DFT results

CsRuC3N3 (R3m, rhombohedral) / DD-r2SCANH with spin-orbit coupling / Eg^dir − Eg (DD-r2SCANH) 0.00 eV